DFT results

At the HSE06 hybrid DFT level, In2SnTe (I-42d) shows a lattice thermal conductivity in its best direction at 300 K by the Boltzmann equation in HSE06 of 4.13 W/(m K).

At the phonons alone in r2SCAN, at 300 K level, Ag3ZnIn (P21/m) shows a mean free path of electrons at 300 K in r2SCAN of 15.4 nm.

According to r2SCAN+rVV10, ordered Ga0.2Al0.8Sb (I-4) has a volume of 29 Å³ per atom.

According to r2SCAN+rVV10, HgGaSbTe (R3m) (temperature: 300, grain: 1) (remark: without scattering by electrons) has a lattice thermal conductivity in its best direction at 300 K by the Boltzmann equation in r2SCAN of 2.14 W/(m K), a mean lattice thermal conductivity with one isotope of each element at 300 K by the Boltzmann equation in r2SCAN of 1.83 W/(m K), a lattice thermal conductivity along a at 300 K by the Boltzmann equation in r2SCAN of 2.14 W/(m K), a lattice thermal conductivity along b at 300 K by the Boltzmann equation in r2SCAN of 2.14 W/(m K) and a lattice thermal conductivity along c at 300 K by the Boltzmann equation in r2SCAN of 1.20 W/(m K).